Computed values

Calculations on Zn2Cu2Ca (No. 139) with PET-OMat-S (machine-learned potential) (remark: without LO-TO splitting) yield a top zone-centre optical mode of 206 1/cm. Calculations on Ag4Rb3KSe4 (No. 107) (+3.6% [001]/[110] shear strain) with HSE06 hybrid DFT yield a minimum optical phonon frequency ω_min at the Γ point (imaginary modes negative) of 36.23 1/cm. With r2SCAN meta-GGA, we obtain for Sc4SiSe3 (No. 139) (remark: without LO-TO splitting) a top zone-centre optical mode of 367 1/cm. With BLYP, we obtain for LiBSe2 (I-42d) (at 1.5 GPa) a minimum optical phonon frequency ω_min at the Γ point (imaginary modes negative) of 94.51 1/cm, a mean high-frequency relative permittivity of 6.000, a static refractive index n(0) averaged over directions of 2.449 and a birefringence n_∥ − n_⊥ relative to the optic axis of 0.044.